Relaxed structures from a DFT study of the reaction Ni(CH2CHCH2)(Cp)* → Ni(Cp)* + CH2CHCH2* on Ni-terminated δ-Ni2Si(100) (axes b < a < c) precovered with 7.6 H per nm²

They can include metastable forms and reference structures, such as a clean host or a free molecule. Learned potentials proposed many of the starting structures, and made any amorphous part.

A slab (H8Ni48Si24), relaxed in rev-vdW-DF2 with the first 32 atoms held:
80
Lattice="10.2355 0 0 -0.551 10.2207 0 0 0 22.5" pbc="T T F"
Ni 0.311 1.679 6
Ni 7.85 4.234 6
Ni 5.154 6.789 6
Ni 2.457 9.344 6
Ni 4.737 0.949 6.646
Ni 2.041 3.504 6.646
Ni 9.58 6.059 6.646
Ni 6.883 8.614 6.646
Si 9.008 0.055 6.872
Si 6.311 2.61 6.872
Si 3.615 5.165 6.872
Si 0.918 7.72 6.872
Si 2.542 1.332 7.232
Si -0.155 3.887 7.232
Si 7.384 6.443 7.232
Si 4.687 8.998 7.232
Ni 8.507 2.226 7.459
Ni 5.81 4.782 7.459
Ni 3.114 7.337 7.459
Ni 0.417 9.892 7.459
Ni 6.777 0.401 8.104
Ni 4.081 2.956 8.104
Ni 1.384 5.511 8.104
Ni 8.923 8.067 8.104
Ni 0.762 2.154 8.508
Ni 8.3 4.709 8.508
Ni 5.604 7.264 8.508
Ni 2.907 9.819 8.508
Ni 9.268 0.329 9.154
Ni 6.571 2.884 9.154
Ni 3.874 5.439 9.154
Ni 1.178 7.994 9.154
Si 4.99 1.201 9.297
Si 2.292 3.79 9.327
Si 9.839 6.337 9.373
Si 7.141 8.877 9.393
Si 6.063 5.03 9.712
Si 8.748 2.481 9.757
Si 3.364 7.596 9.77
Si 0.659 10.162 9.766
Ni 2.785 1.62 9.937
Ni 0.075 4.154 9.941
Ni 7.626 6.684 9.974
Ni 4.936 9.228 10.023
Ni 7.248 0.83 10.541
Ni 9.361 8.515 10.514
Ni 4.531 3.482 10.586
Ni 1.832 6.009 10.558
Ni 5.198 6.691 11.012
Ni 2.513 9.435 11.023
Ni 0.272 1.727 11.08
Ni 7.77 4.153 11.076
Ni 4.729 0.978 11.506
Ni 2.001 3.507 11.551
Ni 9.475 5.956 11.627
Ni 6.816 8.549 11.678
Si 0.917 7.708 12.027
Si 6.247 2.585 12.081
Si 8.414 10.207 12.089
Si 3.503 5.121 12.188
Ni 0.397 9.88 12.2
Si 2.528 1.338 12.283
Si -0.201 3.792 12.259
Si 7.278 6.33 12.256
Ni 3.133 7.347 12.26
Si 4.657 9.071 12.392
Ni 8.444 2.155 12.496
Ni 5.717 4.732 12.663
Ni 1.251 5.517 12.894
Ni 8.919 7.967 12.869
Ni 6.739 0.46 12.952
Ni 4.042 2.947 12.956
H 9.887 6.394 13.216
H 7.313 7.918 13.221
H 3.822 8.082 13.502
H 6.625 5.624 13.643
H 7.708 1.458 13.83
H 3.092 1.926 13.79
H 5.017 3.9 13.896
H 5.187 9.856 13.88
